Computed values

HSE06, on the structure from r2SCAN+rVV10 run on LS2 in Ccc2, orthorhombic finished: electronic permittivity in HSE06 = 2.37